{"formula": "amorphous HfO2–SiO2–ZrO2 (42 mol% HfO2, 31 mol% SiO2, 27 mol% ZrO2)", "xc": "r2SCAN with HSE06's shift", "remark": "a learned potential made the glass", "computed optical gap E_opt from Tauc extrapolation [eV]": 5.459, "refractive index n at λ = 633 nm": 1.941}
{"formula": "amorphous Si71Al23Y6 oxide", "xc": "r2SCAN with HSE06's shift", "remark": "a learned potential made the glass", "computed optical gap E_opt from Tauc extrapolation [eV]": 6.560, "refractive index n at λ = 633 nm": 1.515}
{"formula": "amorphous (La2O3)0.3(Al2O3)0.238(HfO2)0.462", "xc": "r2SCAN with HSE06's shift", "remark": "a learned potential made the glass", "computed optical gap E_opt from Tauc extrapolation [eV]": 5.632, "refractive index n at λ = 633 nm": 1.962}
{"formula": "amorphous Si0.73Al0.2B0.07O0.49N0.91", "xc": "r2SCAN with HSE06's shift", "remark": "a learned potential made the glass", "computed optical gap E_opt from Tauc extrapolation [eV]": 4.917, "refractive index n at λ = 633 nm": 1.882}
{"formula": "amorphous (La2O3)0.389(HfO2)0.611", "xc": "r2SCAN with HSE06's shift", "remark": "a learned potential made the glass", "computed optical gap E_opt from Tauc extrapolation [eV]": 5.399, "refractive index n at λ = 633 nm": 2.056}
{"formula": "amorphous Si25Te15Se60 (at.%)", "xc": "r2SCAN with HSE06's shift", "remark": "a learned potential made the glass; this method failed a lab check: Tauc gap, between like materials", "computed optical gap E_opt from Tauc extrapolation [eV]": 1.684}
{"formula": "amorphous Ge25Se46S29", "xc": "r2SCAN with HSE06's shift", "remark": "a learned potential made the glass; this method failed a lab check: Tauc gap, between like materials", "computed optical gap E_opt from Tauc extrapolation [eV]": 1.923}
{"formula": "amorphous La54Ta46 oxide", "xc": "r2SCAN with HSE06's shift", "remark": "a learned potential made the glass", "computed optical gap E_opt from Tauc extrapolation [eV]": 5.074, "refractive index n at λ = 633 nm": 2.072}
{"formula": "amorphous SnO2–SiO2 (80 mol% SnO2, 20 mol% SiO2)", "xc": "r2SCAN with HSE06's shift", "remark": "a learned potential made the glass", "computed optical gap E_opt from Tauc extrapolation [eV]": 2.678, "refractive index n at λ = 633 nm": 1.950}
{"formula": "amorphous (Nb2O5)0.274(SiO2)0.446(TiO2)0.28", "xc": "r2SCAN with HSE06's shift", "remark": "a learned potential made the glass", "computed optical gap E_opt from Tauc extrapolation [eV]": 4.316, "refractive index n at λ = 633 nm": 1.951}
{"formula": "amorphous (HfO2)0.636(Al2O3)0.156(SiO2)0.208", "xc": "r2SCAN with HSE06's shift", "remark": "a learned potential made the glass", "computed optical gap E_opt from Tauc extrapolation [eV]": 5.767, "refractive index n at λ = 633 nm": 1.890}
{"formula": "amorphous As30Si14Ge5Se51", "xc": "r2SCAN with HSE06's shift", "remark": "a learned potential made the glass; this method failed a lab check: Tauc gap, between like materials", "computed optical gap E_opt from Tauc extrapolation [eV]": 1.524}